HfSiO4 [I41/amd], K on Si's site / r²SCAN / number of unpaired spins in charge state +3: 0.0 / number of unpaired spins in charge state +2: 1 / number of unpaired spins in charge state +1: 0.0 / number of unpaired spins in charge state 0: 1 / number of unpaired spins in charge state -1: 0.0 / number of unpaired spins in charge state -2: 1
luzonite Ga3AlAs4, point defect Cr_i, an ordered alloy / r²SCAN (remark: a lower state may be missing) / number of unpaired spins in charge state +1: 5 / local magnetic moment on the Cr atom in charge state +1, within its PAW sphere: 3.59 μ_B
scandium aluminum nitride ScAl7N8 [#8], point defect Ba_Al, an ordered alloy, on the 2a site with 4 N neighbours at a mean 1.91 Å / r²SCAN / number of unpaired spins in charge state 0: 1 / number of unpaired spins in charge state -1: 0.0
Bi3SbTe6 [#166], point defect C_i, an ordered alloy / r2SCAN+rVV10 (remark: the spin is unsure; a lower state may be missing) / number of unpaired spins in charge state +4: 0.0 / number of unpaired spins in charge state +1: 1 / number of unpaired spins in charge state -2: 0.0 / local magnetic moment on the C atom in charge state +1, within its PAW sphere: 0.35 μ_B
HZO [#4], point defect Sc_Hf, an ordered alloy / r²SCAN / number of unpaired spins in charge state +1: 0.0 / number of unpaired spins in charge state 0: 1 / number of unpaired spins in charge state -1: 0.0
rhombohedral BaTiO3 [R3m], Ru on Ti's site / r²SCAN (remark: the spin is unsure) / number of unpaired spins in charge state -2: 0.0 / local magnetic moment on the Ru atom in charge state +3, within its PAW sphere: 0.66 μ_B / local magnetic moment on the Ru atom in charge state +2, within its PAW sphere: 1.29 μ_B / local magnetic moment on the Ru atom in charge state +1, within its PAW sphere: 1.95 μ_B / local magnetic moment on the Ru atom in charge state 0, within its PAW sphere: 1.42 μ_B / local magnetic moment on the Ru atom in charge state -1, within its PAW sphere: 0.80 μ_B
gallium aluminum antimonide GaAlSb2 [#115], point defect Mo_Ga, an ordered alloy / r2SCAN+rVV10 (remark: the spin is unsure) / number of unpaired spins in charge state +1: 2 / local magnetic moment on the Mo atom in charge state +1, within its PAW sphere: 1.91 μ_B
Ga3AlP4 [P-43m], Ca on Ga's site, an ordered alloy / r²SCAN / number of unpaired spins in charge state 0: 1 / number of unpaired spins in charge state -1: 0.0 / local magnetic moment on the Ca atom in charge state 0, within its PAW sphere: 0.04 μ_B
magnesium cadmium telluride Mg3CdTe4 [#215], vanadium on the cadmium site, an ordered alloy / r2SCAN+rVV10 / number of unpaired spins in charge state +1: 2 / number of unpaired spins in charge state 0: 3 / local magnetic moment on the V atom in charge state +1, within its PAW sphere: 2.02 μ_B / local magnetic moment on the V atom in charge state 0, within its PAW sphere: 2.58 μ_B
silicon carbodiimide nitride [#41], point defect W_Si / r²SCAN (remark: the spin is unsure) / number of unpaired spins in charge state +2: 0.0 / number of unpaired spins in charge state +1: 1 / number of unpaired spins in charge state 0: 2 / number of unpaired spins in charge state -2: 0.0 / number of unpaired spins in charge state -3: 1 / number of unpaired spins in charge state -4: 0.0
MgZnO2 [Pmc21], Ir on Mg's site, an ordered alloy / r²SCAN (remark: the spin is unsure) / number of unpaired spins in charge state +3: 0.0 / number of unpaired spins in charge state +2: 1 / number of unpaired spins in charge state +1: 2 / number of unpaired spins in charge state 0: 3 / local magnetic moment on the Ir atom in charge state +2, within its PAW sphere: 0.61 μ_B / local magnetic moment on the Ir atom in charge state +1, within its PAW sphere: 1.33 μ_B
magnesium zinc selenide MgZn3Se4 [#215], point defect Na_Mg, an ordered alloy / r²SCAN / number of unpaired spins in charge state 0: 1 / number of unpaired spins in charge state -1: 0.0